Calculated properties

Q: What does HSE06 with spin-orbit coupling give for PbBi2Te2Se2 (space group R-3m)?
A: The HSE06+SOC band gap is 0.41 eV, the E_inv (HSE06, negative for inverted bands) is -0.47 eV and the HSE06 topologically non-trivial gap is 0.41 eV.